[PBEsol] S3 Sb4 Te3, bismuth at the tellurium position (Bi_Te) (site 1 of 3) in a sheet, 1 in 6: ΔE_sub = 1.25 eV
[PW91] Fe2 Ni3, thin film exposing the (100) face, about 7 Å thick ({211} on the underlying cubic axes), with Pt for the outermost Fe: net magnetization = 0.99 μ_B/atom
[rSCAN] WTiO4 (Cm) (remark: doubtful: it includes the strain energy of another functional's geometry): ΔHf = -2.60 eV/atom
[PBEsol] Au3 Li1(111) (Pm-3m), 4.6 Å film: surface energy per unit area = 0.91 J m-2